Task: estimate the BEEF-vdW on rev-vdW-DF2 geometries result for an ordered monolayer of the alkyne C14H26 (R-C≡CH → RCC* + ½ H2, R = dodecyl) on adsorbate-free TiN(100) (2-molecule cell, 3.2 molecules/nm²) (remark: not checked against measurements).
Answer: energy change per molecule on reaction of the gas with the uncoated surface (negative if energy is released) -0.90 eV and work function of the unfunctionalized surface 3.14 eV

Q: What does rev-vdW-DF2 give for an ordered monolayer of the carboxylic acid C7H6O2 (R-COOH → RCOO* + ½ H2, R = phenyl) on pristine W(110) (2-molecule cell, 4.72 molecules/nm²) (remark: not checked against measurements)?
A: The energy change per molecule on reaction of the gas with the uncoated surface (negative if energy is released) is -2.53 eV, the ΔE$_{rxn}$ per unit area (vs uncoated surface + gas, negative if exothermic) is -11.9 eV/nm² and the work function of the unfunctionalized surface is 5.07 eV.

Task: estimate the BEEF-vdW on rev-vdW-DF2 geometries result for an ordered monolayer of the silanetriol C10H7F17O3Si (O-H* + R-Si(OH)3 → O-Si(OH)2R* + H2O, R = 1H,1H,2H,2H-perfluorodecyl) on α-cristobalite SiO2(101) with 4.9 single silanols per nm² (2.45 molecules per nm², 1 per cell) (remark: not checked against measurements; the silanes aren't cross-linked).
Answer: energy change per molecule on reaction of the gas with the uncoated surface (negative if energy is released) -1.41 eV

Q: What does optB88-vdW on rev-vdW-DF2 geometries give for an ordered monolayer of the thiol C12H23F3S (R-SH → RS* + ½ H2, R = 12,12,12-trifluorododecyl) on pristine Co(0001) (1-molecule cell, 4.76 molecules/nm²) (remark: not checked against measurements)?
A: The energy change per molecule on reaction of the gas with the uncoated surface (negative if energy is released) is -3.05 eV.

Q: What does optB88-vdW on rev-vdW-DF2 geometries give for an ordered monolayer of the phosphonic acid C11H25O3P (R-PO(OH)2 → RPO3H* + H*, R = undecyl, H* on a surface anion) on bare α-Al2O3(0001) (2.56 molecules per nm², 1 per cell) (remark: not checked against measurements; protons moved, so the layer isn't quite the equation's product; includes a rearrangement of the surface)?
A: The energy change per molecule on reaction of the gas with the uncoated surface (negative if energy is released) is -5.51 eV.

Q: What does rev-vdW-DF2 give for an ordered monolayer of the phosphonic acid C12H27O3P (R-PO(OH)2 → RPO3H* + H*, R = dodecyl, H* on a surface anion) on bare anatase TiO2(101) (5.17 molecules per nm², 2 per cell) (remark: not checked against measurements; protons moved, so the layer isn't quite the equation's product)?
A: The energy change per molecule on reaction of the gas with the uncoated surface (negative if energy is released) is -2.81 eV and the ΔE$_{rxn}$ per unit area (vs uncoated surface + gas, negative if exothermic) is -14.5 eV/nm².

Q: What does optB88-vdW on rev-vdW-DF2 geometries give for an ordered monolayer of the alkyne C8H6 (R-C≡CH → RCC* + ½ H2, R = phenyl) on pristine Cu(111) (2-molecule cell, 5.21 molecules/nm²) (remark: not checked against measurements)?
A: The energy change per molecule on reaction of the gas with the uncoated surface (negative if energy is released) is -1.06 eV.

Task: estimate the rev-vdW-DF2 result for an ordered monolayer of the thiol C11H22S (R-SH → RS* + H*, R = undec-10-enyl, H* on a surface anion) on bare monoclinic HfO2(-111) (2.29 molecules per nm², 1 per cell) (remark: not checked against measurements).
Answer: energy change per molecule on reaction of the gas with the uncoated surface (negative if energy is released) -2.38 eV and ΔE$_{rxn}$ per unit area (vs uncoated surface + gas, negative if exothermic) -5.5 eV/nm²